Computed values

We ran r2SCAN+rVV10 on triclinic Ta₂AgF₁₂ in P1̄, No. 2 and found that its rms displacement at 298 K (Ag, a) is 0.135 Å, its rms displacement at 298 K (Ag, b) is 0.118 Å, its rms displacement at 298 K (Ag, c) is 0.127 Å, its rms displacement at 298 K (Ta, a) is 0.127 Å, its rms displacement at 298 K (Ta, b) is 0.119 Å and its rms displacement at 298 K (Ta, c) is 0.122 Å.
When Nb on Al's site in monoclinic AlNbO4 in C2/m (in the growth that favours it most) is calculated with r2SCAN with HSE06 band edges, the formation energy with Fermi level at valence band top (charge +2) is -6.10 eV, the formation energy with Fermi level at valence band top (charge +1) is -2.59 eV, the formation energy with Fermi level at valence band top (charge 0) is 1.21 eV, the formation energy with Fermi level at valence band top (charge -1) is 5.32 eV and the formation energy with Fermi level at valence band top (charge -2) is 10.01 eV.